Computed values

the reaction Ru(C6H6)(tmm)* → Ru(cyclo[CCHCHCHCHCH])(tmm)* + H* on Ru(0001) precovered with 10.1 H per nm², 1.59 nm² cell, tmm: trimethylenemethane; r2SCAN+rVV10//rev-vdW-DF2 (remark: the same calculation in rev-vdW-DF2 missed its lab check on clean surfaces' barriers; the barrier may be too high, as the path starts above the reactants' lowest state; the search may have missed a lower arrangement of the layer); forward barrier Ea,fwd, referenced to the adsorbed reactant 0.80 eV; transition-state destabilization relative to the clean surface, both energies referenced to the gas (positive = less stable) 0.33 eV
the reaction CH3C(O)2CHC(C)O* → CH3C(O)2CHCO* + C* on Ir(100); r2SCAN+rVV10//rev-vdW-DF2 (remark: the same calculation in rev-vdW-DF2 missed its lab check); forward barrier Ea,fwd, referenced to the adsorbed reactant 1.06 eV
reaction HI* → H* + I* on Mo(110) precovered with 1.1 PhMe per nm², simulation cell of 1.75 nm² in the surface plane; RPBE//rev-vdW-DF2; forward barrier Ea,fwd, referenced to the adsorbed reactant 0.05 eV; reverse activation barrier from the separately adsorbed products 2.51 eV
the reaction SiHCl2* → SiHCl* + Cl* on Rh(100); optB88-vdW//rev-vdW-DF2 (remark: the same calculation in rev-vdW-DF2 missed its lab check; further bonds break past the saddle); forward barrier Ea,fwd, referenced to the adsorbed reactant 0.01 eV